formula; symmetry; method; enthalpy of formation [eV atom⁻¹]
Sr2InIrO6; C2/m; DFT (r2SCAN); -2.1
ordered Hf0.5Ti0.5Pd2; C2/m; DFT (r2SCAN); -0.7
Fe2TaGa; Fm-3m; DFT (r2SCAN); -0.2
LiBaBiS3; P21/m; r²SCAN+rVV10; -1.4
Ti3Zn4Al2; C2/m; DFT (r2SCAN); -0.3
CsHg2AuCl8; P-1; r²SCAN+rVV10; -1.0
chlorothionite (K2Cu(SO4)Cl2); -; r²SCAN+U; -1.7
La3GeSi; Pmmn; DFT (r2SCAN); -0.7
Y3Co7Al2; R-3m; DFT (r2SCAN); -0.2
RaZr(AsO4)2; C2/m; DFT (r2SCAN); -2.4
La2RhAgBi4; P-4m2; r²SCAN+rVV10; -0.7
LaHfPt; P4/nmm; DFT (r2SCAN); -0.9